Formula, Space group, Method, Remark, Result
MgInGa₄S₈, F-43m, r²SCAN, without LO-TO splitting, top zone-centre optical mode 380 cm⁻¹
ordered BeTe₀.₇₅Se₀.₂₅, Amm2, HSE, -, calculated minimum direct band gap 2.751 eV
In₅Sb₃Te₃, Pmm2, r²SCAN, -, density ρ 5.437 g/cm^3; average nearest-neighbor distance ⟨dNN⟩ 2.802 Å; lattice constant a 4.557 Å; b-axis lattice constant 13.65 Å; lattice parameter c 6.490 Å; average distance from the Te site to the atoms in its nearest-neighbour shell 2.837 Å
Sb₂PS₂, C2/m, r2SCAN+SOC, -, calculated energy gap 0.4 eV